[LAK] rock-salt cerium monosulfide: spin magnetic moment of Ce = 1.08 μ_B; vs lab value: ordered moment 0.57 μB (cubic, for Ce, 4.2 K)
[GGA-PBE] monoclinic SnGeS3 [P21/c]: E_form = -0.4 eV per atom
[rev-vdW-DF2] cubic uranium trialuminide [Pm-3m] (remark: in its own antiferromagnetic order): magnetic moment = 0.0 μB/atom
[r²SCAN+rVV10 with independent particles and HSE06's gap] potassium chloride, r2SCAN+rVV10 optimized structure: optical dielectric constant = 2.39; vs lab value: electronic permittivity 2.19